Computed values

MgZn$_7$Se$_8$ (F$\bar{4}$3m, cubic), interstitial manganese (Mn$_{i}$), ordered alloy, at the chemical-potential limit that minimizes the defect formation energy, μ_Mn = -0.38 eV referenced to the element; r2SCAN with HSE06 band edges (remark: a lower state may be missing; not checked against measurements); formation energy with Fermi level at valence band top (charge +2) -1.22 eV; formation energy with Fermi level at valence band top (charge +1) 0.60 eV; formation energy with Fermi level in mid gap 1.28 eV
SiO$_2$(101) (α-cristobalite, 4.9 Cl/nm²), etch step (*O)3SiCl + HF(g) + HF(g) → (*O)2SiClF + *OH + HF(g) (HF breaking the Si-O back bond, with a second HF as the proton's relay), lateral cell size: 1.63 nm²; r2SCAN+rVV10; highest occupied level of the slab (before the step, relative to vacuum) -8.57 eV; lowest unoccupied level of the slab (before the step, relative to vacuum) -1.77 eV; highest occupied level of the slab (after the step, with any gaseous product gone, relative to vacuum) -8.39 eV; lowest unoccupied level of the slab (after the step, with any gaseous product gone, relative to vacuum) -1.71 eV
TiN(111):O (full layer at next-N sites) with H on 1 in 3 O, band of the antisymmetric Si-C stretch of CH3 bonded to Si (mixed with the rock of CH3 bonded to Si; 2 modes per cell) at the reacting site after the step O-H* + SiMe3(NMe2) → O-SiMe3* + HNMe2, slab model with a cell area of 0.9 nm²; rev-vdW-DF2 (remark: such values missed their lab check in r2SCAN+rVV10; an idealized termination; the product may have lower forms); harmonic wavenumber (intensity-weighted mean) 671 cm-1
α-Al$_2$O$_3$ (R$\bar{3}$c, rhombohedral), zirconium-nitrogen pair (ZrAl–NO), charge -1, spin 1/2, about C1 symmetry, nucleus: Zr with 1 N at 2.06 Å and 5 O at 2.07 to 2.22 Å, part of the defect and with the most spin; r2SCAN on HSE06 geometries (remark: hardly checked against measurements for such a metal; much of the isotropic part may be the PAW potential's error; the isotropic part is numerically unsure by about 3 MHz; the orbital term is left out, and may be large; the isotropic part lacks core polarization; in a test radical the isotropic part was over 25% off the all-electron value); isotropic ⁹¹Zr hyperfine coupling a 141 MHz
amorphous In-Ga-Zn-O (In:Ga:Zn = 1:1:4), O atom (bonded to 2 Ga and 2 Zn; to 2 Ga and 1 Zn without the defect; 3.47 Å from the defect) at an O vacancy (charge +2; the missing O was bonded to 4 Zn; nearest metals Zn at 1.9 Å, Zn at 2.0 Å, Zn at 2.2 Å, Zn at 2.5 Å and Zn at 3.4 Å); HSE06 on r2SCAN geometries (remark: such values missed their lab check; a learned potential made the glass; includes a lasting rearrangement of the glass); quadrupole coupling C_Q of ¹⁷O -3.68 MHz
Be-substituted SiGe (F-43m, Ge-site dopant fraction 6.25%, dopant concentration 1.5×10²¹ cm⁻³), ordered alloy, periodic dopants in charge state q = 0, undoped lattice parameters from r2SCAN, w/o SOC; LAK on r2SCAN geometries (remark: not checked against measurements; the Fermi level is uncertain); Fermi level below the valence band edge 0.686 eV; Fermi level below the conduction band edge 1.667 eV
bixbyite Y$_2$O$_3$, silicon-calcium pair (SiY–CaY), charge -1, spin 1/2, on the Y site with 6 O at a mean 2.28 Å and the Y site with 6 O at a mean 2.28 Å, about C1 symmetry, nucleus: O with 1 Si at 1.66 Å and 3 Y at 2.52 to 2.68 Å, 2.66 Å from the atom with the most spin; HSE06 (remark: this charge is never the stable one); principal ¹⁷O hyperfine value (smallest in size) -31.3 MHz; principal ¹⁷O hyperfine value (middle in size) -31.9 MHz; principal ¹⁷O hyperfine value (largest in size) -37.2 MHz; core-polarization part of the isotropic ¹⁷O hyperfine coupling 0.67 MHz
m-ZrO$_2$, zirconium-site silver (AgZr), charge +1, atom: O with 3 Zr at 2.07 to 2.14 Å, 2.8 Å from the defect; PBEsol ΔSCF on r2SCAN geometries (remark: such values missed their lab check; metastable, as the same atoms form a lower defect; the ground state's spin is unsure); core-level O 1s binding-energy shift (relative to the same site in the perfect crystal) -0.46 eV; core-level O 1s binding-energy shift (relative to the mean over O's sites in the perfect crystal) -0.24 eV
reaction Al(CH$_3$)$_2$Cl* → Al(CH$_3$)$_2$* + Cl* on Al/Ni-terminated NiAl(110) with 2.4 dmap (1-dimethylamino-2-propoxide) per nm² preadsorbed, 1.64 nm² cell, dmap: 1-dimethylamino-2-propoxide; optB88-vdW//rev-vdW-DF2 (remark: the same calculation in rev-vdW-DF2 missed its lab check on clean surfaces' barriers; the layer has a lower arrangement that the search missed; the clean surface's cell may differ in width); energy of the transition state less that on the clean surface, both relative to the gas 0.44 eV
BP (F-43m), P vacancy at the coherent twin boundary on (111), a rotation twin, charge +1; r2SCAN (VASP) (remark: not checked against measurements; uncertain by about 0.005 eV from the potential step across the fault); segregation energy (on the site nearest the fault plane, negative if bound, from the side of the polar fault on which the guest's energy is lower) 0.147 eV; segregation energy (on the lowest site near the fault, negative if bound, from the side of the polar fault on which the guest's energy is lower) 0.013 eV
In-Zn-O in the amorphous phase (In:Zn at. ratio 1:5), In atom (bonded to 6 O; 2.70 Å from the defect) at interstitial H (charge +1; as a hydroxyl; nearest metals Zn at 2.4 Å, Zn at 2.4 Å, Zn at 2.5 Å, In at 2.7 Å and Zn at 2.7 Å); r²SCAN (remark: not checked against measurements; a learned potential made the glass; without the cell's charged background, about 0.2 eV higher per unit of positive charge; with the core hole its sign may differ); initial-state In 1s binding-energy shift (relative to its element's mean in the defect-free film) 0.39 eV; initial-state In 1s binding-energy shift (relative to the same atom without the defect) 0.38 eV
diamond-cubic Ge (Fd-3m), Ti on Ge's site; r²SCAN; Bader charge of the Ti atom (defect charge -1) 1.28 e
near-interface V_O–F defect in the o-Hf$_{0.5}$Zr$_{0.5}$O$_2$(100)/a-Al$_2$O$_3$ stack, 0.0 Å from interface 1 on the amorphous Al$_2$O$_3$ side; r²SCAN (remark: one site in one model; one charge is only metastable; the glass itself may hold the carrier; the same calculation in HSE06 missed its lab check); transition level above valence band of orthorhombic Hf0.5Zr0.5O2 (+1/0) 4.46 eV; transition level above valence band of orthorhombic Hf0.5Zr0.5O2 (+1/-1) 4.47 eV; transition level above valence band of orthorhombic Hf0.5Zr0.5O2 (0/-1) 4.49 eV
unsupported (101) nanosheet comprising 8 cationic layers of orthorhombic Pca21-HfO$_2$, polar axis along c, 3 O per surface replaced by 2 F each, per 36 Å² cell; r2SCAN+rVV10 (remark: not checked against measurements; it may have no barrier to the lower form; only metastable); change from the bulk in the spacing between cation layers 7 and 8 (counted from the polarization's positive face) 2.1 %
gaseous Ti(OEt), name: ethoxotitanium; binary-encounter-Bethe (BEB) theory on Hartree-Fock orbitals with an ωB97M-V threshold (remark: not checked against measurements; a ground state's spin is unsure); total electron-impact ionization cross section at 10 eV 1.68 Å²; total electron-impact ionization cross section at 12 eV 2.46 Å²; total electron-impact ionization cross section at 15 eV 3.76 Å²
polar orthorhombic (Pca21) HfO$_2$ with Y on 3.12% of the cation sites and F on 1.56% of the anion sites, σ = 0, Hf$_{31}$YO$_{63}$F SQS (one configuration), monodomain, direction 1 = longest axis, direction 3 = +P defined from the fluorite structure; HSE06 (remark: not checked against measurements); elastic constant C11 375 GPa; elastic constant C22 417 GPa; elastic constant C33 409 GPa; elastic constant C23 133 GPa; elastic constant C13 106 GPa; elastic constant C12 143 GPa